formula, space group, system, functional, remark, result, lab value
rutile TiO2, "P4_2/mnm, No. 136", -, GW (G0W0@PBE), -, computed VBM–CBM gap 3.1 eV, "band gap = 3.0 eV (rutile, bulk)"
CrNbC2, "P-6m2, No. 187", -, DFT (PBE), -, mean density of states in a window of roughly ±0.2 eV centred on EF 0.585 states/eV per atom; avg. Fermi velocity vF 2.971 10⁵ m/s, -
LiMgPdSn-type VMnCoAl, -, -, rSCAN, doubtful: the gap is so narrow that the bands may be inverted, orientationally averaged effective hole mass (harmonic average) 0.765 m_e, -
ZrMn6Al3As3, "P-6m2, No. 187", -, DFT (PBEsol), -, unit-cell parameter a 4.998 Å; c-axis lattice parameter 8.266 Å; ρ 6.747 g/cm³; mean nearest-neighbour distance 2.532 Å; shortest center-to-vertex distance in the As coordination polyhedron 2.493 Å; largest As–ligand distance in the first coordination shell 2.835 Å, -
B3AlN2As2, "P3m1, No. 156", -, DFT (PBE), -, mean density of states in a window of roughly ±0.2 eV centred on EF 0.035 states/eV per atom, -
Cd4HgSe2Te3, "Imm2, No. 44", -, DFT (PBEsol), -, largest Hg–ligand distance in the first coordination shell 2.806 Å, -
Sr2HfSnO6, "Fm-3m, No. 225", -, DFT (PBEsol), -, ρ 6.960 g/cm³; mean nearest-neighbour distance 2.208 Å; unit-cell parameter a 8.156 Å; average distance from the Hf site to its 6 nearest neighbors 2.039 Å, -
Hf2ZrTiS8, P2/m, +3% uniaxial strain along [010], PBE+D3(BJ), -, "computed direct gap Eg,dir 0.462 eV", -
SrCaHfBiO6, "F-43m, No. 216", -, DFT (PBEsol), -, mean density of states in a window of roughly ±0.2 eV centred on EF 0.217 states/eV per atom, -
LuTaO4, P-4m2, -, DFT (r2SCAN), -, lowest optical phonon frequency at Γ (imaginary shown as negative) -166.6 1/cm, -
Cs2AuAlI6, "P4/mmm, No. 123", -, PET-OMAD-S (machine-learned potential), -, elastic stiffness constant C44 7.26 GPa, -
CuInO2, "P4mm, No. 99", -, SevenNet-0 (machine-learned potential), -, formation energy per atom -0.8 eV atom⁻¹, -